DFT results

When substitutional Zn on the Ni sublattice at the Σ9 (221)/[1-10] STGB in CsCl-type NiAl (solute swapped for a Ni atom 1.3 Å from the plane of the boundary, one per 0.74 nm² of boundary area) is calculated with r2SCAN (remark: not checked against measurements), the solute segregation energy, referenced to a substitutional site in bulk NiAl (negative values favour segregation) is -0.81 eV.